Cd1 Ni1 Se2(11-20) surface (R3m), 8.2 Å film by DFT (PBE) -> mean distance to the nearest neighbour 2.380 Å, distance between the film's outermost nuclei 7.259 Å, shortest distance between two atoms 2.269 Å
Cd1 Mg3 Se6 Zn2 (P3m1), neutral magnesium vacancy (V_Mg) (site 2 of 3), 36-atom cell, from the pure elements by SevenNet-l3i5+D3(BJ) (machine-learned potential) -> formation energy 4.31 eV
Cl6 Lu1 Y1 (C2) by HSE06@PBE -> calculated band gap 6.22 eV
Hf1 Si1 Te4(110) surface (Cmc21), 11.4 Å film by HSE06 hybrid DFT -> calculated band gap 0.92 eV
Hf1 Si6 Ta2 (C222) by DFT (PBEsol) -> formation energy -0.59 eV per atom
Re2AlB2 (Cmmm), (110) surface, 5.9 Å film by r2SCAN meta-GGA -> density of states within about 0.2 eV of the Fermi level 0.650 states/eV per atom
antifluorite dipotassium oxide(110) surface (Fm-3m), 11.2 Å film by r2SCAN meta-GGA -> mean distance to the nearest neighbour 2.682 Å, distance between the film's outermost nuclei 9.068 Å, shortest distance between two atoms 2.605 Å
cadmium metastannate (C2/m) by PBE+D3(BJ) (remark: doubtful: it includes the strain energy of another functional's geometry) -> formation energy -1.41 eV per atom
ordered InP0.8Sb0.2 (I-4), neutral antimony interstitial (Sb_i), 30-atom cell, from the pure elements by PBE+D3(BJ) (remark: doubtful: it includes the strain energy of another functional's geometry) -> formation energy 3.37 eV
Sn3GeHfSiN8 (Pm) by DFT (PBEsol) (remark: doubtful) -> hole mass (harmonic mean over directions) 1.500 m_e
S1 Te1 Ti1, 2D sheet, under +3% of biaxial strain in its plane by DFT (PBE) (remark: doubtful) -> work function 4.92 eV
Li5 Mg1(11-20) surface (P-6m2), 7.7 Å film by DFT (PBEsol) -> density of states within about 0.2 eV of the Fermi level 0.471 states/eV per atom
aluminum(110) surface, 12.8 Å film by rSCAN (remark: doubtful: it includes the strain energy of another functional's geometry) -> surface energy 1.05 J/m² [observed: Al (Fm-3m): mean surface energy = 0.98 J/m² (solid-vapor surface)]
β-SbO2 (C2/c), (100) surface, 8.7 Å film by SevenNet-0 (machine-learned potential) -> surface energy 1.04 J/m²
rock-salt SnTe (Fm-3m), (110) surface, 11.3 Å film by DFT (PBE) -> work function 4.40 eV [observed: SnTe (cubic, Fm-3m): work function = 5.4 eV (298 K)]
ordered SrSe0.25S0.75 (Pm-3m) by DFT (PBE) -> mean electron effective mass 0.41 electron masses